DFT results

Rb2InBiBr6 [Fm-3m], at the lattice parameters of Rb2InBiI6
functional: GW (G0W0 from r2SCAN)
onset of strong absorption (10 per μm): 3.625 eV
reflectance at 589 nm: 10.09 %
refractive index at 589 nm: 1.931
extinction coefficient at 589 nm: 0.000
refractive index at 193 nm: 1.128
extinction coefficient at 193 nm: 0.781